Formula  Space group  System  Theory  Remark  Result
Zn2Ti3O8 (zinc titanium oxide)  P6_3mc, no. 186  (10-10) surface plane  DFT (r2SCAN)  -  surface formation energy 1.16 J m⁻²
AgGaSi3H2Br2Cl  P-1  -  DFT (r2SCAN)  -  atomic volume 22.2 A^3/atom
intermetallic Hf2RePt  Fm-3m, no. 225  -  DFT (r2SCAN)  -  ρ 17.33 g cm⁻³; energy relative to competing phases 95 meV atom⁻¹; cohesive energy E_c 7.22 eV per atom; electronic DOS g(E_F) 0.83 per eV per atom
KInS2  I4/mcm  (110) surface, against: water  HSE06, as a correction to r2SCAN+rVV10  about 2.7 eV more on a face of like energy  ionisation potential at the HSE06 level 4.21 eV; depth of the HSE06 conduction band minimum below the vacuum level 0.82 eV
Nb2AuN  Cmcm  -  DFT (r2SCAN)  -  ρ 11.51 g cm⁻³; energy relative to competing phases 58 meV atom⁻¹; cohesive energy E_c 5.98 eV per atom; electronic DOS g(E_F) 0.49 per eV per atom
TaNiGe (tantalum nickel germanide)  Pnma, no. 62  (210) surface plane, slab: large  learned potential, on a structure that it relaxed and DFT didn't  -  machine-learning force field (MLFF) adsorption energy ΔE_ads of H at a geometry relaxed only with the MLFF -0.79 eV; machine-learning force field (MLFF) adsorption energy ΔE_ads of N at a geometry relaxed only with the MLFF -0.80 eV; hydrogen adsorption energy minus nitrogen adsorption energy from a machine-learning force field (MLFF), on an MLFF-optimised structure not optimised by DFT 0.01 eV
intermetallic RbPtGa4Sn2  P4/mmm, no. 123  -  a learned potential, on a structure that the potential relaxed and DFT didn't  -  mean atomic volume of the structure optimised with a machine-learned potential and not with DFT 22.44 A^3/atom; MLIP formation energy (MLIP-relaxed structure, no DFT relaxation) -0.283 eV per atom; ΔE_MLIP vs. competing phases (MLIP-relaxed, not DFT-relaxed) 75 meV atom⁻¹
AgMg2GaTe4  I-42m  -  r2SCAN+rVV10  -  E_f -0.65 eV per atom
Ti2GeN4  Fd-3m, no. 227  -  DFT (r2SCAN)  -  ρ 5.08 g cm⁻³; energy relative to competing phases 75 meV atom⁻¹; cohesive energy E_c 5.75 eV per atom; electronic DOS g(E_F) 0.06 per eV per atom
Mg2C3 (magnesium carbide)  C2/m, no. 12  -  DD-RSH-CAM  -  computed E_g^dir − E_g (DD-RSH-CAM) 0.77 eV
KTa2W2N5 (potassium tantalum tungsten nitride)  P-6m2, no. 187  -  DFT (PBEsol)  -  E_f -0.89 eV per atom
Ga2TiSe4 (gallium titanium selenide)  P3m1, no. 156  (0001) surface plane  DFT (r2SCAN)  -  surface formation energy 0.03 J m⁻²
PbBiCrO4  P42/m  -  DFT (r2SCAN)  -  atomic volume 15.7 A^3/atom
Na2HfGeO5  P4/nmm, no. 129  -  DFT (r2SCAN)  -  clamped-ion permittivity ε_∞ computed with the r2SCAN functional 3.02
(0001)-oriented intermetallic Fe8Ga surface  R-3, no. 148  -  DFT (r2SCAN)  -  work function φ 4.11 eV
CsC9 (cesium carbide)  P6/mmm, no. 191  -  DFT (r2SCAN)  -  ρ 2.91 g cm⁻³; energy relative to competing phases 3 meV atom⁻¹; cohesive energy E_c 6.99 eV per atom; electronic DOS g(E_F) 0.20 per eV per atom
YMoS3 (yttrium molybdenum sulfide)  P-31m, no. 162  -  DFT (r2SCAN)  -  magnetization M 0.00 μ_B/atom
Ge2S3  Pnma, no. 62  -  r2SCAN+rVV10  -  ρ 3.87 g cm⁻³; energy relative to competing phases 83 meV atom⁻¹; cohesive energy E_c 3.75 eV per atom
Ni3Pt6InSn2Sb6  Cmcm, no. 63  -  DFT (r2SCAN)  -  atomic volume 19.4 A^3/atom
Y6CrO12 (yttrium chromium oxide)  R-3, no. 148  (21-31) surface plane, no spin  DFT (r2SCAN)  -  E_vac − E_VBM 5.92 eV
ThCr2Si2-type LaCo2P2  -  -  DFT (r2SCAN)  -  E_f -1.01 eV per atom
(011)-oriented Zn3AsTe2 surface  Imm2, no. 44  -  r2SCAN+rVV10  -  surface formation energy 0.29 J m⁻²
TaNiB (tantalum nickel boride)  Pnma, no. 62  -  DFT (r2SCAN)  -  atomic volume 10.8 A^3/atom
Ti7O3 (titanium oxide)  P6_3, no. 173  -  DFT (PBEsol)  -  elastic shear modulus 101 GPa; Young's modulus (Y) 255 GPa